HSE06 on r2SCAN geometries gives a Ga atom (bonded to 5 O; to 4 O without the defect; 3.98 Å from the defect) at an O vacancy holding one H (charge -1; as H on metal; the missing O was bonded to 1 In and 3 Zn; nearest metals In at 1.6 Å, In at 1.8 Å, Zn at 2.0 Å, Zn at 3.6 Å and In at 3.9 Å) in amorphous InGaZnO4 (cooled at 270 K/ps) (remark: such values missed their lab check; a learned potential made the glass; metals trap two of the electrons, and in HSE06 such forms are almost never as stable as charge +1; includes a lasting rearrangement of the glass; the sign means little, as η is near 1) a ⁷¹Ga quadrupole coupling C_Q (eQV_zz/h) of 20.3 MHz.